crystal & symmetry & case & theory & remark & result \\
\hline
SnGeBi$_{4}$Te$_{8}$ & P2/m & two-dimensional structure, 2-layer stack & HSEsol & - & electron affinity (EA) 4.29 eV \\
Sr$_{2}$ZnPBi & Cmc2$_{1}$ & (110)-oriented surface, slab thickness = 8.5 Å & DFT (PBEsol) & - & valence band maximum below the vacuum level 2.62 eV \\
Rh$_{8}$Cu & I4/mmm & (100)-oriented surface, slab thickness = 8.0 Å & HSEsol & - & workfunction 4.32 eV \\
Li$_{3}$CeSb$_{2}$ & P-3m1 & - & hybrid DFT (HSE06) & - & max. atomic spin moment m$_{s}$ 1.003 μ_B \\
MnP-type PdSi & Pnma & Mg substituting for Pd, 1 in 16 & DFT (r2SCAN) & - & substitutional energy 1.80 eV \\
VTi$_{3}$C$_{3}$N & R3m & (11-20)-oriented surface, slab thickness = 7.5 Å & MS-B86bl & - & DOS within ~0.2 eV of E$_{F}$ 0.347 states/eV per atom \\
Zr$_{4}$C$_{2}$TeSe & P-6m2 & (11-20)-oriented surface, slab thickness = 5.2 Å & DFT (r2SCAN) & - & mean nearest-neighbour distance 2.392 Å; vertical distance between the film's topmost and bottommost nuclei 4.709 Å; minimum nearest-neighbour distance 2.187 Å \\
VRu$_{4}$Ge$_{3}$ & I4/mmm & (100)-oriented surface, slab thickness = 10.6 Å & hybrid DFT (HSE06) & - & max. atomic spin moment m$_{s}$ 1.333 μ_B \\
PbMn$_{2}$Cl$_{6}$ & P-31m & (10-11)-oriented surface, slab thickness = 12.4 Å & hybrid DFT (HSE06) & - & surface energy per unit area 0.16 J m-2 \\
manganese orthogermanate & Pbam & (010)-oriented surface, slab thickness = 4.6 Å & hybrid DFT (HSE06) & not the ground state & valence band maximum below the vacuum level 4.73 eV \\
triclinic CaSi$_{2}$O$_{5}$ & - & Sn substitutional on Si (site 5 of 5), 1 of 8 replaced & DFT (LDA) & doubtful: it includes the strain energy of another functional's geometry & substitutional energy 5.47 eV \\
LuCu$_{2}$O$_{4}$ & I4$_{1}$/a & neutral missing Lu atom, calculated in a cell of 28 atoms & hybrid DFT (HSE06) & - & DOS within ~0.4 eV of E$_{F}$ 0.074 states/eV per atom; spin polarization near the Fermi level 89.93 %; net magnetic moment of the simulation cell (spin only) 1 μ_B; max. atomic spin moment m$_{s}$ 0.375 μ_B \\
VMo & - & (001)-cut slab, approximately 12 Å thick, {100} in cubic notation, with tungsten replacing the outermost molybdenum & DFT (LDA) & - & DOS within ~0.2 eV of E$_{F}$ 1.281 states/eV per atom \\
Sr$_{2}$MnPt$_{3}$Si$_{4}$ & P-4m2 & Ga substitutional on Si (site 3 of 3), Ga doping level: 12.5% & DFT (r2SCAN) & - & DOS within ~0.4 eV of E$_{F}$ 0.433 states/eV per atom; spin polarization near the Fermi level 0.54 %; net magnetic moment of the simulation cell (spin only) 6.514 μ_B; max. atomic spin moment m$_{s}$ 3.545 μ_B \\
Ag$_{2}$FeGeSe$_{4}$ & Pmn2$_{1}$ & neutral Ge self-interstitial, 32-atom supercell, referenced to the pure elements & DFT (r2SCAN) & doubtful: it includes the strain energy of another functional's geometry & E$_{f}$ 1.93 eV \\
Ti2Ga & Cmcm & Hf substituting for Ti (next to 4 Ga and 8 Ti), 1 in 24 & DFT (r2SCAN) & - & unit-cell parameter a 3.044 Å; unit-cell parameter b 14.00 Å; c-axis lattice parameter 4.576 Å; average distance from the dopant site to its 12 nearest neighbors 2.880 Å; per-atom volume change ΔV/V$_{0}$ 0.993 % \\
Ge8SSe6Te & P1 & - & v2-sregTM & - & computed gap between the highest occupied and lowest unoccupied levels 0.194 eV \\
Zr$_{4}$BTe$_{4}$ & C2/m & - & DFT (PBEsol) & - & DOS within ~0.2 eV of E$_{F}$ 0.354 states/eV per atom; Voigt–Reuss–Hill shear modulus 49.13 GPa; E$_{Hill}$ 117.7 GPa; Voigt-Reuss-Hill Poisson ratio ν$_{VRH}$ 0.198; polycrystalline P-wave velocity 4.315 km/s; transverse wave speed c$_{T}$ in a polycrystalline solid 2.649 km/s \\
MnCo$_{4}$Ge$_{6}$ & I-42m & - & PBEsol+DMFT & - & largest local d moment surviving at long times in the paramagnet 3.953 μ_B; max. instantaneous d moment 4.040 μ_B \\
MgGa$_{2}$SnAs$_{4}$ & I-42m & - & hybrid DFT (HSE06) & - & incompressibility 62 GPa \\
CaNiGe & P4/nmm & (100)-oriented surface, slab thickness = 6.2 Å & DFT (r2SCAN) & - & DOS within ~0.2 eV of E$_{F}$ 0.555 states/eV per atom \\
Ti$_{3}$WCu$_{2}$ & P4/mmm & Pd substitutional on Cu, Pd doping level: 25% & DFT (r2SCAN) & - & DOS within ~0.4 eV of E$_{F}$ 1.035 states/eV per atom \\
Fe$_{4}$Rh$_{5}$Zn & P4/mmm & - & hybrid DFT (HSE06) & - & DOS within ~0.2 eV of E$_{F}$ 0.242 states/eV per atom; spin polarization near the Fermi level -36.54 %; max. atomic spin moment m$_{s}$ 3.721 μ_B \\
La2Au4GaSi3 & C222 & Al substituting for Si (4-fold site), 1 in 9 & HSE12s & - & DOS within ~0.4 eV of E$_{F}$ 0.278 states/eV per atom \\